Computed values

ScTaNb2Mn2 (space group Imm2)
functional: PBEsol
unit-cell parameter a: 5.100 Å
b: 5.400 Å
c-axis lattice parameter: 6.913 Å
calculated density: 9.098 g/cm³
average nearest-neighbor distance: 2.626 Å
shortest Ta nearest-neighbour distance: 2.791 Å

HfSTe, sheet, in-plane strain: +1.2%, biaxial
functional: PBE
mean density of states in a window of roughly ±0.2 eV centred on EF: 0.183 states/eV per atom
strain energy: 2.249 meV/atom
average in-plane stress (tensile positive): 0.855 N/m

monoclinic CoGe (space group C2/m), +2.4% equibiaxial strain in (001), other strain components zero
functional: PBEsol
average nearest-neighbor distance: 2.399 Å
shortest Ge nearest-neighbour distance: 2.389 Å
largest Ge–ligand distance in the first coordination shell: 2.560 Å

TaNbO₅ (space group P1), P1 configuration, 67% heteroatomic pairs
functional: r2SCAN
remark: doubtful: it includes the strain energy of another functional's geometry
energy per atom referenced to the Pm atomic arrangement: -3.267 meV/atom

ScInAl2N4 (space group I-4), -3% biaxial strain in the (001) plane
functional: LDA
strain energy: 13.92 meV/atom
average in-plane stress (σxx + σyy)/2 (tensile > 0): -6.393 GPa

SnZnO₂ (space group P4mm)
functional: r2SCAN+rVV10
heat of formation: -1.28 eV atom⁻¹

VSnSe₄ (space group P2/m)
functional: r2SCAN
remark: doubtful: it includes the strain energy of another functional's geometry
heat of formation: -0.54 eV atom⁻¹

AlBNP (space group P-6m2), -2% uniaxial strain parallel to [11-20]
functional: HSE06@PBE
calculated direct band gap: 0.772 eV

B2 RuAl (space group Pm-3m)
functional: revTPSS
mean density of states in a window of roughly ±0.2 eV centred on EF: 0.783 states/eV per atom
average Fermi velocity: 5.616 10⁵ m/s

MoSnSi (space group P3₂12), (0001) biaxial strain, ε = -2%
functional: PBEsol
unit-cell parameter a: 4.807 Å
c-axis lattice parameter: 7.097 Å
calculated density: 8.514 g/cm³
average nearest-neighbor distance: 2.715 Å
shortest Mo nearest-neighbour distance: 2.698 Å
largest Mo–ligand distance in the first coordination shell: 2.827 Å

monoclinic InGaO₃, (001) biaxial strain, ε = +1.6%
functional: LDA
calculated direct band gap: 1.294 eV
experimental value: unstrained InGaO3 (β-Ga2O3 type, C2/m): band gap = 3.3 eV (approximate)

fluorite HfO₂
functional: r2SCAN
remark: doubtful: it includes the strain energy of another functional's geometry
heat of formation: -3.73 eV atom⁻¹
experimental value: HfO2 (phase not stated): formation enthalpy = -271 kcal/mol (298 K)